DFT results

## monoclinic hafnium dioxide, substitutional calcium on the hafnium site adjacent to a fluorine interstitial, overall spin moment 1 μB when the defect charge is -2, 0 μB when it is -3, metastable arrangement when it is -3
HISS + one-dimensional multiphonon theory with HSE06 coupling results
remark: one charge is never the lowest (negative U); the host also self-traps holes; from an extrapolated curve; other routes probably dominate; depends on where the coupling is taken; such values missed their lab check badly, and real capture can be far faster
direct multiphonon capture cross-section at 300 K (hole capture at charge -3): 1.3e-16 cm²